We ran r²SCAN on a (110)-oriented tetragonal Ba₄Mg₅La surface (space group No. 123) (film thickness 8.9 Å) and found that its mean density of states in a window of roughly ±0.2 eV centred on EF is 1.185 states/eV per atom.
We ran MACE-MPA-0 (machine-learned potential) on a (100)-oriented orthorhombic tellurium dioxide surface (space group No. 46) (film thickness 10.4 Å) (remark: doubtful: the cells may differ in a second way, such as a distortion that only some of them made, so their differences needn't come from the stated change) and found that its γ_surf is 0.32 J/m².